At the r²SCANh level, AgInTe₂O₈ [C2/m] (under biaxial strain of -1.5% in the (001) plane) shows a calculated minimum direct band gap of 1.451 eV, a strain energy of 1.786 meV atom⁻¹ and an average in-plane stress (σxx + σyy)/2 (tensile > 0) of -1.030 GPa.